Simulation summary

formula  space group  system  theory  E_vac − EF [eV]
Sc5GeAs2  Pnma  (011) surface  r²SCAN+rVV10  3.8